DFT results

r²SCAN+rVV10//rev-vdW-DF2 predicts that the reaction Zn(C2H5)2* + MoOF4* → Zn(C2H5)2F* + MoOF3* on Mo(110) (remark: this method puts whole depositions too far uphill; a bond is so stretched that an adsorbate may be little more than its pieces) has a reaction energy at infinite separation of the adsorbed species of -0.35 eV. rev-vdW-DF2 gives CH₂CO(a) → CHCO(a) + H(a) on the Ru(10-11) facet (remark: not checked against measurements) a reaction energy at infinite separation of the adsorbed species of -0.23 eV. rev-vdW-DF2//r²SCAN+rVV10 gives the reaction RuO4 → RuO4* (with its Ru=O added across a bond of the surface's Si, which opens) on fluorine-functionalized amorphous SiO₂ at a coverage of 4.1 F/nm² (slab cell with a surface area of 1.45 nm²) (remark: not checked against measurements; one patch of a glass that a learned potential made; the product is barely a minimum; the slab has a lower form) an energy change of reaction from isolated reactants to adsorbed products of 0.61 eV. rev-vdW-DF2 predicts that hydrogen abstraction from N₂H₄* by iPr-amd* yielding NH₂NH* and HiPr-amd* on the (111) surface of copper (HiPr-amd: N,N'-diisopropylacetamidine, iPr-amd: N,N'-diisopropylacetamidinate) (remark: not checked against measurements) has a reaction energy at infinite separation of the adsorbed species of -0.13 eV. PBE0-D3(BJ) on r²SCAN+rVV10 geometries gives the reaction Si-N + HF → Si-F + H-N of one molecule with one Si-N bond in amorphous Si3N4 (mean over 3 typical bonds) (remark: the same calculation in r2SCAN+rVV10 missed its lab check on reaction energies; a learned potential made the glass; many such bonds gave no path; at some sites the attacked bond doesn't fully break) a product-state energy with the free molecule plus empty glass as the zero of energy (negative = more stable) of 0.09 eV. optB88-vdW//rev-vdW-DF2 gives Ir(CH₂CCH₂)* → Ir* + CH₂CCH₂* on the Ir(111) surface (remark: this method puts whole depositions too far uphill) a reaction energy at infinite separation of the adsorbed species of 0.17 eV. rev-vdW-DF2 gives the reaction CH3C(O)CHCHCHCH* + O* → CH2C(O)CHCHCHCH* + OH* on Rh(111) (remark: not checked against measurements) a reaction energy at infinite separation of the adsorbed species of 0.02 eV. r²SCAN+rVV10 predicts that the etch step (*Si)SiF3 + *Ge-F → *Si + *Ge + SiF4(g) (SiF4 leaving, with a neighbour's F; once the site has reacted with 2 F2; Ge in place of one of the site's Si neighbours) on Si(100)-(2×1) slab fully F-capped at the dimers, one F per dimer atom (A = 1.18 nm² per surface cell) (remark: not checked against measurements) has a reaction energy excluding product desorption of -0.31 eV. RPBE//rev-vdW-DF2 predicts that the reaction WCl5* + AlH2* → WCl4* + AlH2Cl* on W(110) (remark: this method puts whole depositions too far uphill) has a reaction energy at infinite separation of the adsorbed species of -1.07 eV. RPBE//rev-vdW-DF2 predicts that the reaction Ti(N(CH3)2)2Cl2* + SiI3* → Ti(N(CH3)2)2Cl* + SiClI3* on Si-terminated C54-TiSi2(111) (remark: this method puts whole depositions too far uphill) has a reaction energy at infinite separation of the adsorbed species of 1.01 eV. r²SCAN+rVV10//rev-vdW-DF2 predicts that the conversion of adsorbed Ti(NH)I₃ to adsorbed Ti(HI)NI₂ on the N/Ti-terminated TiN(100) surface (remark: this method puts whole depositions too far uphill; a bond is so stretched that an adsorbate may be little more than its pieces) has a reaction energy at infinite separation of the adsorbed species of 2.43 eV. optB88-vdW//r²SCAN+rVV10 predicts that the reaction O-H* + HfCp(NMe2)3 → O-Hf(C5H5)(NMe2)2* + HNMe2 (HfCp(NMe2)3 = (cyclopentadienyl)tris(dimethylamido)hafnium) at a full inhibitor layer of ethanethiol (bound by EtSH + OH* → C2H5S* + H2O; 3.3 per nm²), less one molecule per cell, on a-HfO₂ with a surface OH coverage of 6.7 per nm² (slab cell with a surface area of 1.19 nm²) (remark: not checked against measurements; one patch of a glass that a learned potential made) has an E(separated products) − E(separated reactants) of -1.33 eV. optB88-vdW//rev-vdW-DF2 predicts that scission of surface-bound CCC into surface-bound C2 and a carbon adatom on the Al/Rh termination of RhAl(110) (remark: not checked against measurements) has a reaction energy at infinite separation of the adsorbed species of 0.06 eV.